With PBEsol, we obtain for orthorhombic RuRhAs2 (space group No. 31) an Allen–Dynes logarithmic average frequency of 11.7 meV, a λL (clean limit) of 78 nm, a ξ0 (clean limit) of 543 nm, a relative width of the superconducting gap distribution on the Fermi surface of 81 % and a twice the first moment of the Eliashberg function α²F(ω) of 116 meV².
Calculations on tetragonal Hf3Si2 (space group No. 127) with PBEsol yield an Allen–Dynes logarithmic average frequency of 17.4 meV, a λL (clean limit) of 61 nm, a ξ0 (clean limit) of 1696 nm and a twice the first moment of the Eliashberg function α²F(ω) of 211 meV².
Calculations on tetragonal LiMoSiAs (space group No. 129) with PBEsol yield an Allen–Dynes logarithmic average frequency of 21.1 meV and a twice the first moment of the Eliashberg function α²F(ω) of 181 meV².
With PBEsol, we obtain for AlB2-type ThSi2 an Allen–Dynes logarithmic average frequency of 20.5 meV, a λL (clean limit) of 43 nm, a ξ0 (clean limit) of 3427 nm and a twice the first moment of the Eliashberg function α²F(ω) of 334 meV².
With PBEsol, we obtain for cubic TiCu4Au (space group No. 216) an Allen–Dynes logarithmic average frequency of 16.4 meV, a λL (clean limit) of 70 nm, a ξ0 (clean limit) of 67 nm, a relative width of the superconducting gap distribution on the Fermi surface of 47 % and a twice the first moment of the Eliashberg function α²F(ω) of 217 meV².
Calculations on tetragonal Nb2Se (space group No. 129) with PBEsol yield an Allen–Dynes logarithmic average frequency of 13.7 meV, a λL (clean limit) of 81 nm, a ξ0 (clean limit) of 81 nm, a relative width of the superconducting gap distribution on the Fermi surface of 113 % and a twice the first moment of the Eliashberg function α²F(ω) of 204 meV².
With PBEsol, we obtain for HfCuSiAs (space group P4/nmm) an Allen–Dynes logarithmic average frequency of 22.3 meV and a twice the first moment of the Eliashberg function α²F(ω) of 145 meV².
Calculations on BaRh2P2 (space group I4/mmm) with PBEsol yield an Allen–Dynes logarithmic average frequency of 17.1 meV, a λL (clean limit) of 56 nm, a ξ0 (clean limit) of 415 nm, a relative width of the superconducting gap distribution on the Fermi surface of 94 % and a twice the first moment of the Eliashberg function α²F(ω) of 275 meV².